Simulation summary

At the r²SCAN level, As1 Ga5 In2 P6 [P1] shows a unit cell dimension a of 3.956 angstrom, a cell length b of 8.889 angstrom and a lattice constant c of 9.726 angstrom.
According to PBEsol, Ag substituting for Ta in TaTe4 [C2/c] (1 in 6) has a unit cell dimension a of 9.232 angstrom, a cell length b of 9.180 angstrom, a lattice constant c of 6.996 angstrom, an average nearest-neighbor distance at the 8-coordinate dopant site of 3.036 angstrom and a lattice volume change on a per-atom basis of 2.993 %.
At the r²SCAN level, Y_Hf (12-fold site) in hafnium telluride (Hf5Te4) [I4/m] (doped with 10% yttrium) shows a unit cell dimension a of 10.93 angstrom, a lattice constant c of 3.734 angstrom, an average nearest-neighbor distance at the 12-coordinate dopant site of 3.196 angstrom and a lattice volume change on a per-atom basis of 2.385 %.
At the r²SCAN level, Si_P in As3 In5 P2 [C2] (substituted fraction x = 1/6) shows a unit cell dimension a of 13.54 angstrom, a cell length b of 6.001 angstrom, a lattice constant c of 9.576 angstrom, an average nearest-neighbor distance at the 4-coordinate dopant site of 2.568 angstrom and a lattice volume change on a per-atom basis of 0.514 %.
According to r²SCAN, Tl2CSe2S [Cc] (remark: doubtful) has a unit cell dimension a of 11.20 angstrom and a cell length b of 6.872 angstrom.
At the PBEsol level, Ag substituting for Pt (next to 8 Cu and 4 Pt) in Pt5PdCu6 [P2/m] (1 in 10) shows a unit cell dimension a of 4.452 angstrom, a cell length b of 5.502 angstrom, a lattice constant c of 6.530 angstrom, an average nearest-neighbor distance at the 12-coordinate dopant site of 2.677 angstrom and a lattice volume change on a per-atom basis of 0.322 %.
When P1 S3 Zn1 (monoclinic, C2/m) is measured, the density is 3.207 g/cm³ (calculated from X-ray cell). At the HSE06+D3 level, P1 S3 Zn1 [P-1] shows a unit cell dimension a of 5.969 angstrom, a cell length b of 6.090 angstrom, a lattice constant c of 7.366 angstrom, a theoretical density of 2.973 g/cm^3, a mean nearest-neighbour (NN) spacing of 2.069 angstrom and an average layer spacing d_avg of 6.724 angstrom.
According to HSE06, F_O (site 3 of 4) in calcium zirconium titanium oxide (CaZrTi2O7) [C2] (substituted fraction x = 1/21) has a unit cell dimension a of 6.724 angstrom, a cell length b of 9.129 angstrom, a lattice constant c of 5.176 angstrom, an average nearest-neighbor distance at the 2-coordinate dopant site of 2.108 angstrom and a lattice volume change on a per-atom basis of 1.359 %.
According to r²SCAN, Li_Ni (site 1 of 2) in intermetallic TiCoNi6 [P4/mmm] (substituted fraction x = 1/24) has a unit cell dimension a of 5.020 angstrom, a lattice constant c of 3.518 angstrom, an average nearest-neighbor distance at the 12-coordinate dopant site of 2.521 angstrom and a lattice volume change on a per-atom basis of 0.234 %.
According to r²SCAN, Fe_Ag in B11 TiAg (substituted fraction x = 1/16) has a unit cell dimension a of 2.890 angstrom, a lattice constant c of 8.151 angstrom, an average nearest-neighbor distance at the 12-coordinate dopant site of 2.874 angstrom and a lattice volume change on a per-atom basis of -0.672 %.
According to r²SCAN, Al_In (site 1 of 3) in scandium indium nitride (Sc5In3N8) [R3m] (substituted fraction x = 1/9) has a unit cell dimension a of 3.218 angstrom, a lattice constant c of 62.48 angstrom, an average nearest-neighbor distance at the 6-coordinate dopant site of 2.152 angstrom and a lattice volume change on a per-atom basis of -1.435 %.
According to r²SCAN, Sr_Ba in barium lanthanum sulfide (BaLa2S4) [I-42d] (substituted fraction x = 1/4) has a unit cell dimension a of 8.948 angstrom, a lattice constant c of 8.889 angstrom, an average nearest-neighbor distance at the 8-coordinate dopant site of 3.111 angstrom and a lattice volume change on a per-atom basis of -1.189 %.
At the r²SCAN level, Cu substituting for Pt (4-fold site) in Y2Pt3ZnGa4 [C222] (1 in 9) shows a unit cell dimension a of 5.844 angstrom, a cell length b of 5.866 angstrom, a lattice constant c of 10.64 angstrom, an average nearest-neighbor distance at the 4-coordinate dopant site of 2.476 angstrom and a lattice volume change on a per-atom basis of -0.513 %.
According to HSE06, Te substituting for Cl (site 2 of 2) in Cs2ZrI3Cl3 [Fmm2] (8.33% Te) has a unit cell dimension a of 11.29 angstrom, a cell length b of 11.49 angstrom, a lattice constant c of 11.78 angstrom, a mean shortest interatomic distance from the doping site of 2.840 angstrom and a lattice volume change on a per-atom basis of 1.396 %.
In experiments on Zn2In2S5 (R3m), a = 3.85, c = 46.27 Å (IIIa, 300 K). At the rev-vdW-DF2 level, zinc indium sulfide (Zn2In2S5) [R3m] shows a unit cell dimension a of 3.888 angstrom, a lattice constant c of 45.82 angstrom, a theoretical density of 4.324 g/cm^3, a mean nearest-neighbour (NN) spacing of 2.401 angstrom and an average layer spacing d_avg of 15.27 angstrom.
At the r²SCAN level, B_C in C1 N2 O2 Yb2 [P-3m1] (substituted fraction x = 1/4) shows a unit cell dimension a of 3.635 angstrom, a lattice constant c of 8.154 angstrom and an average nearest-neighbor distance at the 2-coordinate dopant site of 1.334 angstrom.